DFT results

Rb$_{3}$GeTe$_{3}$(010) surface (C2/c) by the study of adsorption in HSE06 (starting from r2SCAN+rVV10's structures) -> CO adsorption energy (HSE06) -0.11 eV
Sr$_{2}$Bi$_{2}$Se$_{5}$(100) surface (Pnma), slab: large by the study of adsorption in HSE06 (starting from r2SCAN+rVV10's structures) -> CO adsorption energy (HSE06) -0.25 eV
delafossite CuAlO$_{2}$(01-12) surface (R-3m) by the study of adsorption in HSE06 (starting from r2SCAN's structures) -> CO adsorption energy (HSE06) -0.24 eV
Zr$_{3}$N$_{2}$(01-12) surface (R-3c), slab: large by the study of adsorption in HSE06 (starting from r2SCAN's structures) -> CO adsorption energy (HSE06) -2.182 eV
chalcopyrite CdSnP$_{2}$(001) surface by the study of adsorption in HSE06 (starting from r2SCAN's structures) -> CO adsorption energy (HSE06) -0.14 eV
Ag$_{3}$SeF$_{2}$(10-2) surface (P2$_{1}$/c), slab: large by the study of adsorption in HSE06 (starting from r2SCAN+rVV10's structures) -> CO adsorption energy (HSE06) -0.34 eV
ordered ZnTe$_{0.25}$Se$_{0.75}$(010) surface (Pmm2), slab: large by the study of adsorption in HSE06 (starting from r2SCAN+rVV10's structures) -> CO adsorption energy (HSE06) -0.34 eV
GeSiS$_{3}$(100) surface (P2$_{1}$/c) by the study of adsorption in HSE06 (starting from r2SCAN+rVV10's structures) -> CO adsorption energy (HSE06) 0.01 eV
ordered Hg$_{0.5}$Zn$_{0.5}$Se(001) surface (P-4m2) by the study of adsorption in HSE06 (starting from r2SCAN+rVV10's structures) -> CO adsorption energy (HSE06) -0.03 eV
ZrSe$_{3}$(001) surface (P2$_{1}$/m) by the study of adsorption in HSE06 (starting from r2SCAN+rVV10's structures) -> CO adsorption energy (HSE06) 0.01 eV
Ag2CdSiTe4 (I-42m), (001) surface by the study of adsorption in HSE06 (starting from r2SCAN's structures) -> CO adsorption energy (HSE06) -0.08 eV
NaGdO$_{2}$(001) surface (I4$_{1}$/amd), slab: large by the study of adsorption in HSE06 (starting from r2SCAN's structures) -> CO adsorption energy (HSE06) -0.86 eV
Ba$_{3}$ZnON$_{2}$(110) surface (P4/mmm) by the study of adsorption in HSE06 (starting from r2SCAN+rVV10's structures) -> CO adsorption energy (HSE06) -2.29 eV
Cs$_{2}$InCl$_{5}$(001) surface (Pnma), slab: large by the study of adsorption in HSE06 (starting from r2SCAN+rVV10's structures) -> CO adsorption energy (HSE06) -0.07 eV
LiCuO(001) surface (I4/mmm) by the study of adsorption in HSE06 (starting from r2SCAN's structures) -> CO adsorption energy (HSE06) -0.14 eV
AgZn$_{2}$InTe$_{4}$(001) surface (I-42m) by the study of adsorption in HSE06 (starting from r2SCAN+rVV10's structures) -> CO adsorption energy (HSE06) -0.02 eV